First-principles data

When antimony incorporated on the tellurium sublattice in YKTe$_{2}$ (space group R$\bar{3}$m) (1 of 14 replaced) is calculated with revTPSS (remark: doubtful: it includes the strain energy of another functional's geometry), the substitutional energy is 2.4 eV.
We ran PBEsol on bismuth incorporated on the tellurium sublattice (site 2 of 2) in Cd$_{4}$STe$_{3}$ (space group Amm2) (1 of 12 replaced) and found that its substitutional energy is 1.9 eV.